r2SCAN gives B substituting for Ta in amorphous Ni50Ta50 (averaged over sites) (remark: not checked against measurements; a learned potential made the glass; only 1 site gave a value; sites were chosen for an easy hop of the host's atom) a hopping barrier to a neighbouring vacant Ta site of 0.93 eV.